## Si diffusion along the (10-12)[1-210] symmetric tilt grain boundary in hcp Ru
r2SCAN results
remark: this method missed its lab check
activation energy including any defect formation (along [1-210]): 3.42 eV
activation energy including any defect formation (along [10-1-1]): 4.00 eV

## S transport along the Σ9 (221) symmetric [1-10]-tilt grain boundary in face-centered cubic Rh
PBEsol results
remark: the same calculation in r2SCAN missed its lab check
activation energy including any defect formation (along [1-10]): 0.77 eV
activation energy including any defect formation (along [11-4]): 2.85 eV

## Al solute diffusion along the fcc-Cu Σ7 (321)/[-111] symmetric tilt GB
PBEsol results
remark: the same calculation in r2SCAN missed its lab check
activation energy including any defect formation (along [-111]): 1.18 eV
activation energy including any defect formation (along [1-45]): 1.18 eV
activation energy in the easiest direction minus the bulk's: -0.80 eV
activation energy in the easiest direction minus the bulk's, plus the segregation energy: -0.98 eV

## Zn transport along the coincidence interface of Cu(111) with TaN(0001) of WC type, Ta-terminated, commensurate 4:3 interface supercell, rotated 30°, TaN strained -0.6%/-0.6%
PBEsol results
remark: the same calculation in r2SCAN missed its lab check; an idealized interface; may depend on the cell's width
activation energy including any defect formation (along [-101]): 1.31 eV
activation energy including any defect formation (along [1-21]): 1.31 eV
activation energy in the easiest direction minus the bulk's: -0.70 eV
activation energy in the easiest direction minus the bulk's, plus the segregation energy: -0.73 eV